Compound; Symmetry; Functional; Remark; Formation energy [eV per atom]
Sc₃AlInN₅; Imm2; LDA; doubtful: it includes the strain energy of another functional's geometry; -1.68
Cd12Se9Te2S; Cm; PBE; -; -0.59